a free-standing (-111) film of 6 cation layers cut from monoclinic (P21/c) Hf0.5Zr0.5O2, Hf and Zr in alternate planes, bare, doped with 1 Mg for Hf and 1 O vacancy per 44 Å² cell, dopants in the second cation layer / one-shot HSE06 on r²SCAN+rVV10 orbitals and geometries (remark: the same calculation in r2SCAN+rVV10 missed its lab check; includes a move of the O vacancy to the surface) / Mg dopant segregation energy from the center of the film (negative favors segregation): -0.641 eV per Mg